Simulation summary

| Crystal | Symmetry | System | Functional | Remark | Formation energy relative to that of interstitial N next to a vacancy of Al [eV] |
|---|---|---|---|---|---|
| PtAl2 (platinum dialuminide) | #225 | N at a vacancy of Pt near Pt on Al's site | DFT (r2SCAN) | not checked against measurements | -0.56 |